Within LDA, RbKAs2F8 [C2] (remark: doubtful: it includes the strain energy of another functional's geometry) is found to have an energy relative to the composition-weighted average of KAsF₄ and RbAsF₄ in their C2 forms of 0.426 meV/atom.